Computed values

1. decomposition of surface-bound IrO<sub>2</sub> to surface-bound IrO and oxygen adatom on Ir(111): rev-vdW-DF2 breaking Ir-O bond distance at the TS 2.44 Å, modulus of the imaginary harmonic frequency of the transition structure on a rigid slab 193 cm^-1, net Bader charge of the adsorbate at the transition state -0.62 e, zero-point vibrational energy correction to the forward reaction barrier -0.02 eV